When SnBe16Zn15Te32 (No. 119) is calculated with HSEsol, the theoretical band gap is 1.44 eV.
We ran DFT-r2SCAN on ZrHf3N (No. 31) and found that its theoretical band gap is 0.00 eV.